Simulation summary

Ir–CF3C(O)CC(CF3)O bond cleavage in adsorbed Ir(CF3C(O)CC(CF3)O) on Ir(211), with both fragments staying adsorbed was studied in rev-vdW-DF2 (remark: the barrier may be too low, as DFT didn't follow the whole path), where its d(Ir–O) at the transition state for the bond being cleaved equals 2.54 Å, its ν_imag of the transition state (magnitude, slab frozen) equals 18 cm-1, its net adsorbate charge at the transition state from Bader analysis equals -1.01 e and its ZPE correction to E_a,fwd equals -0.05 eV.